{"compound": "gaseous Hf(tBu)Cl3", "method": "PBE0-D3(BJ)", "R(Hf-C), central atom-ligand [Å]": 2.174, "R(Hf-Cl), central atom-ligand [Å]": 2.320, "IAO partial charge of the central Hf atom [e]": 1.27, "atoms-in-molecules (AIM) charge of the central Hf atom [e]": 2.34}
{"compound": "unsupported (111) nanosheet of 5 cation layers taken from the cubic P-43m polymorph of HfO2", "system": "at -1.5% biaxial strain, bare, held to its symmetry", "method": "r2SCAN+rVV10", "remark": "this method missed its lab check; keeps its phase only while its symmetry is held", "bulk-referenced out-of-plane strain between cation planes 1 and 2 (labeled from the face with positive bound polarization charge) [%]": -2.0, "bulk-referenced out-of-plane strain between cation planes 2 and 3 (labeled from the face with positive bound polarization charge) [%]": -0.2, "bulk-referenced out-of-plane strain between cation planes 3 and 4 (labeled from the face with positive bound polarization charge) [%]": -0.2, "bulk-referenced out-of-plane strain between cation planes 4 and 5 (labeled from the face with positive bound polarization charge) [%]": -2.1}
{"compound": "aqueous Si(OH)2F-OSiH3 + HF + H3O⁺ reaction (Si–O cleavage, SiO2 cluster model)", "system": "associative mechanism, 3 additional explicit waters, preformed etchant complex at 1 mol/L", "method": "PBE0-D3(BJ)/SMD//B3LYP-D4", "remark": "this method missed its lab check", "Gibbs free energy of activation ΔG‡ at 25 °C for the greatest climb from the reactants or any previously reached minimum [kJ/mol]": 58.4, "lg(k/s⁻¹) per bond from Eyring theory at 25 °C and c(preassociated etchant) = 1 mol/L": 2.6}
{"compound": "HCOOH adsorbed on Mo(110)-(2×1)-O with 0.5 ML O in threefold hollows", "system": "molecularly adsorbed at 0.89 per nm²", "method": "r2SCAN+rVV10", "remark": "not checked against measurements; at best metastable, as a reacted form is lower in r2SCAN+rVV10", "E_ads (negative for stable adsorption) [eV]": -1.25}
{"compound": "the aqueous cleavage of the Si-Cl bond of SiH2(SiH3)-Cl (a cluster model of silicon after a halogen's etch) by water (helped by HF)", "system": "3 further explicit waters, etchant at 1 mol/L, associative path", "method": "LC-ωPBE-D3(BJ)/SMD//B3LYP-D4", "remark": "this method missed its lab check", "G(reactant complex) − G(separated reactants) at 25 °C [kJ/mol]": 29.4, "free energy ΔG of the reaction intermediate referenced to infinitely separated reactants (adduct, 25 °C) [kJ/mol]": 24.1, "Gibbs free energy ΔG at 25 °C of the second transition state, in which the Si–Cl bond breaks and H is transferred, referenced to infinitely separated reactants [kJ/mol]": 31.4, "ΔG of the product complex vs. separated reactants (25 °C) [kJ/mol]": 15.0}
{"compound": "amorphous In-Ga-Zn oxide (In:Ga:Zn = 1:3:2)", "system": "Ga atom (bonded to 4 O at 1.85 to 1.88 Å), defect-free, quenched sample 5", "method": "r²SCAN", "remark": "such values missed their lab check; a learned potential made the glass; the sign means little, as η is near 1", "⁷¹Ga C_Q [MHz]": 11.9, "η (EFG)": 0.92}
{"compound": "RhGe", "space_group": "Pnma", "system": "r2SCAN structure, axes b < a < c", "method": "HSE06", "mean Fermi velocity vF [×10⁵ m/s]": 5.93}
{"compound": "clean α-Al2O3(0001) surface", "system": "Cl atom (bonded to Si, and to Al of the surface; one of 2 alike) of intact adsorbed Si2Cl6, adsorption density 0.73 nm⁻²", "method": "r2SCAN on r2SCAN+rVV10 geometries", "remark": "at best metastable, as a reacted form is lower", "ground-state Bader charge of Cl [e]": -0.75, "q_Bader(Cl) with the core hole (hole charge included) [e]": -0.03, "adsorbate Bader electron gain in the core-hole state (overstates charge transfer)": 0.10, "range of initial-state Cl 2p3/2 core-level shifts among like atoms (max − min) [eV]": 0.11}